DFT results

Crystal & Case & Method & N↑ − N↓ summed over all Mg atoms [electrons] & N↑ − N↓ summed over all O atoms [electrons] & N↑ − N↓ summed over all Sc atoms [electrons] \\
\hline
magnesium oxide & complex of a scandium-on-magnesium substitution and a scandium-on-magnesium substitution, Q = 0, S = 1, pseudo-D2h symmetry & DD-PBE0 on HSE06 geometries & 0.13 & 0.37 & 1.50 \\